Calculated properties

- wurtzite indium nitride, substitutional Zn impurity at the In site (Zn_In), charge -1: r²SCAN nearest-neighbor Zn–N distance (4 N atoms) 2.08 Å, harmonic zinc–nitrogen stretch constant for the 4 closest nitrogen atoms 3.2 eV/Å²
- zinc blende boron nitride, B-site Zn, charge +1, 2 unpaired electrons: r²SCAN (remark: rough, as its spin state depends on the k-points) d(Zn–N) to the closest N atom 1.79 Å, zinc–nitrogen separation for the 2nd through 4th closest neighboring nitrogen atoms 1.83 Å
- wurtzite gallium nitride (P63mc), Zn in an interstitial position (Zn_i), charge +2: HSE06 nearest-neighbor Zn–N distance (3 N atoms) 2.00 Å, harmonic zinc–nitrogen stretch constant for the 3 closest nitrogen atoms 7.3 eV/Å², nearest-neighbor Zn–Ga distance (3 Ga atoms) 2.37 Å, harmonic zinc–gallium stretch constant for the 3 closest gallium atoms 7.9 eV/Å², Zn–Ga distance (4th to 6th nearest Ga atoms) 2.51 Å, radial spring constant between zinc and the 4th to 6th closest gallium atoms 5.7 eV/Å²